First-principles data

crystal & system & method & remark & Z$_{eff}$ per metal atom over its polar displacement [e] \\
\hline
an SnS-type monolayer of SnSiSe2 (Si and Se above, Sn and Se below) & relaxed from a polar start & LDA & not checked against measurements; another form is lower than the polar one & 5.3 \\